amorphous In-Ga oxide (In:Ga = 1:1), In atom (with a share of the trapped electrons; neighbours O at 2.10, 2.17, 2.31 and 2.37 Å; nearest metal In at 2.78 Å; 2.68 Å from the defect) at interstitial H (charge -1; as a hydroxyl; nearest metals Ga at 2.5 Å, In at 2.7 Å, Ga at 2.8 Å, In at 3.1 Å and Ga at 3.3 Å) by DFT (r2SCAN) (remark: not checked against measurements; a learned potential made the glass; it may ionize in a larger cell; metals trap two of the electrons, and in HSE06 such forms are almost never as stable as charge +1; includes a lasting rearrangement of the glass; without the cell's charged background, about 0.2 eV higher per unit of positive charge; with the core hole its sign may differ) -> initial-state In 1s binding energy relative to the average for indium in the defect-free film -0.04 eV, In 1s BE shift (initial state only, same atom, defective minus pristine) 0.17 eV
Cl-passivated Si(110), reaction H(g) + Cl* → HCl(g) (abstraction by a radical) at a surface Si atom, A = 1.25 nm² per surface cell by HSE06-D3(BJ)//r²SCAN+rVV10 (remark: r2SCAN+rVV10 missed its lab check on barriers; includes the strain of a crowded layer) -> Ea from the adsorbed state 0.31 eV, transition state energy with respect to the isolated reactants 0.30 eV, Eb,rev referenced to the adsorbed products 1.40 eV, overall energy barrier including desorption (largest rise from any state to a later one) 0.31 eV
V_O near the a-SiO2/a-InGaZnO4 interface, 3.1 Å into the amorphous InGaZnO4 from interface 2, total charge 0, reaction: the O vacancy + H2 → 2 H on its cations by RPBE (remark: one path at one site in one model; an end point may not be fully relaxed; more than one step, with one saddle converged; the path dips below its end; not checked against measurements) -> reverse energy barrier 0.84 eV
a-InGaZnO (In:Ga:Zn = 2:3:1), Ga atom (bonded to 4 O; 3.73 Å from the defect) at interstitial H (charge -1; as a hydroxyl; nearest metals Ga at 2.4 Å, In at 2.6 Å, Ga at 2.6 Å, In at 3.0 Å and Zn at 3.1 Å) by DFT (r2SCAN) (remark: such values missed their lab check; a learned potential made the glass; metals trap two of the electrons, and in HSE06 such forms are almost never as stable as charge +1) -> C_Q (e²qQ/h) of ⁷¹Ga -14.9 MHz, electric-field-gradient (EFG) asymmetry η 0.72